DFT results

At the transition-state theory on r2SCAN+rVV10 level, the reaction O-H* + MoO2Cl2 → O-MoO2Cl* + HCl at a full inhibitor layer of butanethiol (bound by BuSH + OH* → C4H9S* + H2O; 3.0 per nm²), less one molecule per cell, on monoclinic ZrO2(-111), hydroxylated (4.5 bridging OH per nm²) (in-plane cell area 1.33 nm², pressure of the gas 10 Pa) (remark: not checked against measurements; from a constrained structure, not a true saddle; the products lie above the transition state; the separated products may be too high; with estimated vibrations) shows a log10 of the net rate per site in s⁻¹ at 250 °C, ignoring competing reactions of -1.3, a log10 of the net rate per site in s⁻¹ at 400 °C, ignoring competing reactions of 2.3 and a log10 of the net rate per site in s⁻¹ at 550 °C, ignoring competing reactions of 3.7. At the transition-state theory on r2SCAN+rVV10 level, the reaction O-H* + MoCl5 → O-MoCl4* + HCl at a full inhibitor layer of butanoic acid (bound by nPrCOOH + OH* → C4H7O2* + H2O; 3.4 per nm²) on amorphous SiO2 with 4.1 OH per nm² (1.45 nm² cell, gas at 10 Pa) (remark: not checked against measurements; an unconfirmed saddle; one patch of a glass that a learned potential made; the separated products may be too high; the slab has a lower form; with estimated vibrations) shows a log10 of the net rate per site in s⁻¹ at 250 °C, ignoring competing reactions of -15.8, a log10 of the net rate per site in s⁻¹ at 400 °C, ignoring competing reactions of -12.4 and a log10 of the net rate per site in s⁻¹ at 550 °C, ignoring competing reactions of -10.2. According to transition-state theory on r2SCAN+rVV10, the reaction SiMe3(NMe2) → C5H14NSi* + H* (by C-H scission; SiMe3(NMe2) = (dimethylamino)trimethylsilane) on bare (010) surface plane of NiSi (Pnma indexing, shortest cell edge along b) (in-plane cell area 1.13 nm², pressure of the gas 10 Pa) (remark: this method missed its lab check on sticking probabilities; assumes that the H is carried off; the slab has a lower form; with estimated vibrations) has a log10 of the net rate per site in s⁻¹ at 150 °C, ignoring competing reactions of 1.5, a log10 of the net rate per site in s⁻¹ at 250 °C, ignoring competing reactions of 2.6, a log10 of the net rate per site in s⁻¹ at 350 °C, ignoring competing reactions of 1.8 and a log10 of the net rate per site in s⁻¹ at 450 °C, ignoring competing reactions of 1.3. At the transition-state theory on optB88-vdW//r2SCAN+rVV10 level, the reaction H2 → H* + H* on clean copper (110) surface (in-plane cell area 1.08 nm², pressure of the gas 10 Pa) (remark: r2SCAN+rVV10 missed its lab check on barriers; assumes that the H is carried off) shows a log10 of the net rate per site in s⁻¹ at 150 °C, ignoring competing reactions of -3.4, a log10 of the net rate per site in s⁻¹ at 250 °C, ignoring competing reactions of -2.2, a log10 of the net rate per site in s⁻¹ at 350 °C, ignoring competing reactions of -1.3 and a log10 of the net rate per site in s⁻¹ at 450 °C, ignoring competing reactions of -0.7. At the transition-state theory on rev-vdW-DF2//r2SCAN+rVV10 level, the reaction Ru(PhEt)(Et-chd) → Ru(PhEt)* + Et-chd (Ru(PhEt)(Et-chd) = (1-ethyl-1,4-cyclohexadiene)(ethylbenzene)ruthenium) on amorphous Ta2O5 surface with an OH density of 4.7 nm⁻² (in-plane cell area 1.27 nm², pressure of the gas 10 Pa) (remark: this method missed its lab check on sticking probabilities; a lower path may exist; a structure isn't fully relaxed; one patch of a glass that a learned potential made; the saddle may be that of another motion; the slab has a lower form; with estimated vibrations) shows a log10 of the net rate per site in s⁻¹ at 150 °C, ignoring competing reactions of -22.0, a log10 of the net rate per site in s⁻¹ at 250 °C, ignoring competing reactions of -18.3, a log10 of the net rate per site in s⁻¹ at 350 °C, ignoring competing reactions of -15.9 and a log10 of the net rate per site in s⁻¹ at 450 °C, ignoring competing reactions of -14.1. According to transition-state theory on rev-vdW-DF2//r2SCAN+rVV10, the reaction Hf(NMe2)4 → C8H23HfN4* + H* (by C-H scission; Hf(NMe2)4 = tetrakis(dimethylamido)hafnium) at a full inhibitor layer of trimethoxy(propyl)silane (bound by Si(nPr)(OMe)3 → SiC5H13O2* + CH2O* + ½ H2; 2.0 per nm²), less one molecule per cell, on clean tungsten (110) surface (in-plane cell area 1.48 nm², pressure of the gas 10 Pa) (remark: not checked against measurements; the reference layer relaxed to a lower form; with estimated vibrations) has a log10 of the net rate per site in s⁻¹ at 150 °C, ignoring competing reactions of 4.1, a log10 of the net rate per site in s⁻¹ at 250 °C, ignoring competing reactions of 4.1 and a log10 of the net rate per site in s⁻¹ at 350 °C, ignoring competing reactions of 3.5. According to transition-state theory on HSE06-D3(BJ)//r2SCAN+rVV10, the reaction [C6H13S]* + Mo(CO)6 → [C6H13S]Mo(CO)5* + CO at a full inhibitor layer of hexanethiol (bound by HexSH + OH* → C6H13S* + H2O; 4.5 per nm²) on amorphous Al2O3 surface with an OH density of 7.2 nm⁻² (in-plane cell area 1.11 nm², pressure of the gas 10 Pa) (remark: not checked against measurements; from a constrained structure, not a true saddle; one patch of a glass that a learned potential made; the slab has a lower form; with estimated vibrations) has a log10 of the net rate per site in s⁻¹ at 150 °C, ignoring competing reactions of -34.1, a log10 of the net rate per site in s⁻¹ at 250 °C, ignoring competing reactions of -27.6 and a log10 of the net rate per site in s⁻¹ at 350 °C, ignoring competing reactions of -23.2. According to transition-state theory on rev-vdW-DF2//r2SCAN+rVV10, the reaction [C2H2N3]* + Ru(EtCp)2 → EtCp* + [C2H2N3]Ru(EtCp) (Ru(EtCp)2 = bis(ethylcyclopentadienyl)ruthenium) at a full inhibitor layer of 1,2,4-triazole (bound by triazole + NH2* → C2H2N3* + NH3; 3.4 per nm²) on amorphous Si3N4 with surface densities of 4.3 NH2 and 4.3 NH per nm² (in-plane cell area 1.16 nm², pressure of the gas 10 Pa) (remark: not checked against measurements; from a constrained structure, not a true saddle; its edge-sharing tetrahedra may be unusually reactive; one patch of a glass that a learned potential made; the final products' energy is unknown; the slab has a lower form; with estimated vibrations) has a log10 of the net rate per site in s⁻¹ at 150 °C, ignoring competing reactions of -49.9, a log10 of the net rate per site in s⁻¹ at 250 °C, ignoring competing reactions of -40.6 and a log10 of the net rate per site in s⁻¹ at 350 °C, ignoring competing reactions of -34.3. According to transition-state theory on rev-vdW-DF2//r2SCAN+rVV10, the reaction HfCl4 → HfCl3* + Cl* at a full inhibitor layer of trimethylamine (bound by NMe3 → C3H8N* + ½ H2; 3.2 per nm²), less one molecule per cell, on clean ruthenium (0001) surface (in-plane cell area 1.57 nm², pressure of the gas 10 Pa) (remark: not checked against measurements; the product can fall back, so it assumes a further step that takes 1 s; with estimated vibrations) has a log10 of the net rate per site in s⁻¹ at 150 °C, ignoring competing reactions of -1.8, a log10 of the net rate per site in s⁻¹ at 250 °C, ignoring competing reactions of -1.3 and a log10 of the net rate per site in s⁻¹ at 350 °C, ignoring competing reactions of -1.0. At the transition-state theory on rev-vdW-DF2//r2SCAN+rVV10 level, the reaction Ru(chd)(CO)3 → C9H7O3Ru* + H* (by C-H scission, on the surface's metal atoms; Ru(chd)(CO)3 = tricarbonyl(1,3-cyclohexadiene)ruthenium) at a full inhibitor layer of butylphosphonic acid (bound by BuPO3H2 → PC4H10O3* + ½ H2; 5.6 per nm²) on bare TiN(100) (1.78 nm² cell, gas at 10 Pa) (remark: not checked against measurements; a surface atom is drawn up, over an unknown barrier; from a constrained structure, not a true saddle; its electronic state is in doubt; the final products' energy is unknown; with estimated vibrations) shows a log10 of the net rate per site in s⁻¹ at 150 °C, ignoring competing reactions of -115.8, a log10 of the net rate per site in s⁻¹ at 250 °C, ignoring competing reactions of -94.0 and a log10 of the net rate per site in s⁻¹ at 350 °C, ignoring competing reactions of -79.2. At the transition-state theory on rev-vdW-DF2//r2SCAN+rVV10 level, the reaction C3H9Si* + H2 → C3H10Si + H* at a full inhibitor layer of (dimethylamino)trimethylsilane (bound by SiMe3(NMe2) + H* → SiC3H9* + C2H7N; 3.4 per nm²) on amorphous TiO2 with 4.1 OH per nm² (1.46 nm² cell, gas at 10 Pa) (remark: r2SCAN+rVV10 missed its lab check on layers' densities and losses; one patch of a glass that a learned potential made; with estimated vibrations) shows a log10 of the net rate per site in s⁻¹ at 150 °C, ignoring competing reactions of -23.2, a log10 of the net rate per site in s⁻¹ at 250 °C, ignoring competing reactions of -18.3, a log10 of the net rate per site in s⁻¹ at 350 °C, ignoring competing reactions of -14.9 and a log10 of the net rate per site in s⁻¹ at 450 °C, ignoring competing reactions of -12.5. At the transition-state theory on HSE06-D3(BJ)//r2SCAN+rVV10 level, the reaction O-H* + Ru(EtCp)2 → O-Ru(EtCp)* + EtCpH (Ru(EtCp)2 = bis(ethylcyclopentadienyl)ruthenium) at a full inhibitor layer of aniline (bound by aniline + OH* → C6H6N* + H2O; 3.6 per nm²) on wurtzite-type CoO(0001) surface with a bridging OH coverage of 5.7 nm⁻² (model of the native oxide of Co) (in-plane cell area 1.40 nm², pressure of the gas 10 Pa) (remark: not checked against measurements; a higher saddle may lie on the way; an unconfirmed saddle; other bonds change too; with estimated vibrations) shows a log10 of the net rate per site in s⁻¹ at 150 °C, ignoring competing reactions of -34.6, a log10 of the net rate per site in s⁻¹ at 250 °C, ignoring competing reactions of -28.2 and a log10 of the net rate per site in s⁻¹ at 350 °C, ignoring competing reactions of -23.8. At the transition-state theory on ωB97M-V//r2SCAN+rVV10 level, the reaction Hf(NO3)4 → Hf(NO3)3* + NO3* on amorphous WO3 with 4.1 OH per nm² (a model of tungsten's native oxide) (1.46 nm² cell, gas at 10 Pa) (remark: r2SCAN+rVV10 missed its lab check on sticking probabilities; one patch of a glass that a learned potential made; the product can fall back, so it assumes a further step that takes 1 s; the saddle covers only part of the step; with estimated vibrations) shows a log10 of the net rate per site in s⁻¹ at 150 °C, ignoring competing reactions of -3.0, a log10 of the net rate per site in s⁻¹ at 250 °C, ignoring competing reactions of -4.6, a log10 of the net rate per site in s⁻¹ at 350 °C, ignoring competing reactions of -6.2 and a log10 of the net rate per site in s⁻¹ at 450 °C, ignoring competing reactions of -7.3. At the transition-state theory on r2SCAN+rVV10 level, the reaction [C6H17N2Si]* + Mo(NMe2)4 → NMe2* + [C6H17N2Si]Mo(NMe2)3* (Mo(NMe2)4 = tetrakis(dimethylamido)molybdenum) at a full inhibitor layer of bis(dimethylamino)dimethylsilane (bound by SiMe2(NMe2)2 → SiC6H17N2* + ½ H2; 2.0 per nm²) on clean molybdenum (110) surface (in-plane cell area 1.54 nm², pressure of the gas 10 Pa) (remark: not checked against measurements; a structure isn't fully relaxed; from a constrained structure, not a true saddle; the final products' energy is unknown; with estimated vibrations) shows a log10 of the net rate per site in s⁻¹ at 150 °C, ignoring competing reactions of -42.0, a log10 of the net rate per site in s⁻¹ at 250 °C, ignoring competing reactions of -35.0 and a log10 of the net rate per site in s⁻¹ at 350 °C, ignoring competing reactions of -30.2. According to transition-state theory on HSE06-D3(BJ)//r2SCAN+rVV10, the reaction [C6H6N]* + MoO2Cl2 → Cl* + [C6H6N]MoO2Cl at a full inhibitor layer of aniline (bound by aniline + OH* → C6H6N* + H2O; 4.2 per nm²) on amorphous HfO2 surface with an OH density of 6.7 nm⁻² (in-plane cell area 1.19 nm², pressure of the gas 10 Pa) (remark: not checked against measurements; an unconfirmed saddle; in the adsorbed product the ligand only bridges to the surface; one patch of a glass that a learned potential made; with estimated vibrations) has a log10 of the net rate per site in s⁻¹ at 250 °C, ignoring competing reactions of -4.5, a log10 of the net rate per site in s⁻¹ at 400 °C, ignoring competing reactions of -4.0 and a log10 of the net rate per site in s⁻¹ at 550 °C, ignoring competing reactions of -3.6.